Formula & Symmetry & Theory & Remark & E$_{mix}$ (ref. MgHfZrPd and MgTiZrPd, both P4mm) [meV/atom] \\
\hline
Mg$_{3}$Hf$_{2}$TiZr$_{3}$Pd$_{3}$ & No. 35 & WC & doubtful: it includes the strain energy of another functional's geometry & 7.815 \\